First-principles data

According to r2SCAN + spin-orbit coupling, monoclinic HNO3 [P2_1/c] has a VB spin splitting of 0.00 meV, a valence-band spin-splitting strength αv of 0.00 eV Å, a conduction-electron spin splitting of 0.00 meV and a conduction-band spin-splitting constant α of 0.00 eV Å.
At the r2SCAN + spin-orbit coupling level, Bi2O(SeO4)2 [P-1] shows a VB spin splitting of 0.00 meV, a valence-band spin-splitting strength αv of 0.00 eV Å, a conduction-electron spin splitting of 0.00 meV and a conduction-band spin-splitting constant α of 0.00 eV Å.
According to r2SCAN + spin-orbit coupling, monoclinic C12H16CdK2N12O16 [C2/m] has a VB spin splitting of 0.00 meV, a valence-band spin-splitting strength αv of 0.00 eV Å, a conduction-electron spin splitting of 0.00 meV and a conduction-band spin-splitting constant α of 0.00 eV Å.
According to r2SCAN + spin-orbit coupling, InGeF5 [C2/m] has a VB spin splitting of 0.00 meV, a valence-band spin-splitting strength αv of 0.00 eV Å, a conduction-electron spin splitting of 0.00 meV and a conduction-band spin-splitting constant α of 0.00 eV Å.